First-principles data

Mg2P2O7 (P2_1/c), on the lattice of Fe2P2O7 by r2SCAN0 => theoretical minimum direct energy gap 8.709 eV
LuCrRh6 (P4/mmm) by MACE-MPA-0 (machine-learned potential) (remark: without LO-TO splitting) => maximum zone-center phonon frequency (no LO-TO splitting) 205 1/cm
Y2MnNi4Sb3 (P-4m2) by MACE-MPA-0 (machine-learned potential) => atomic volume 18.4 Å³ per atom
Ti4Rh4Bi3As (P-43m) by revTPSS => directionally averaged hole effective mass (harmonic mean) 0.621 m0, median optical transition energy E_med 2.543 eV